DFT results

crystal	case	theory	remark	mean Ti-Cl bond length between added atoms and the substrate [Å]
C54 TiSi2(001) with 3.8 Cl atoms per nm², deposited at random and annealed	mean of 2 samples, 157 Å² surface cell, with a the shortest axis and c the longest	DFT-r2SCAN	the bare face reconstructs in this cell; the samples are probably one ordered structure	2.24